Computed values

Calculations on Ag2 Au1 Br3 (space group #164) with DFT-PBE (remark: doubtful) yield a density of states within about 0.2 eV of the Fermi level of 0.035 states/eV per atom.
Calculations on Au1 In2 Sb2 (space group #41) with DFT-PBEsol yield a density of 9.005 g/cm³, a mean distance to the nearest neighbour of 2.850 Å, a lattice constant a of 6.423 Å, a lattice constant b of 11.79 Å, a lattice constant c of 6.529 Å and a mean distance from the In site to its 4 nearest neighbours of 2.953 Å.
Calculations on C2 Mo1 Sc1 (space group #194) with PET-OMat-S (machine-learned potential) yield an elastic constant C44 of 133.8 GPa, a Poisson's ratio (Hill average) of 0.236, a longitudinal speed of sound in a polycrystal of 8.137 km/s, a transverse speed of sound in a polycrystal of 4.785 km/s and an elastic Debye temperature of 707.6 K.
With DFT-PBE, we obtain for hexagonal BaVSe₃ (+3% biaxial strain in the (0001) plane) a calculated band gap of 0.00 eV.
With DFT-PBE, we obtain for Hg2 Se3 Sn2 Te1 (space group #47) a calculated band gap of 0.00 eV.
Calculations on Cd3 F8 Mg1 (space group #71) with DFT-HSE06 yield a calculated smallest direct gap of 5.660 eV.
With DFT-PBE, we obtain for Co3NiGeSi3 (space group R3) a density of states within about 0.2 eV of the Fermi level of 0.406 states/eV per atom.
With optB88-vdW, we obtain for SrC₂-II (space group #15) (-1% uniaxial strain along [001]) (remark: doubtful) a hole mass (harmonic mean over directions) of 3.550 m_e.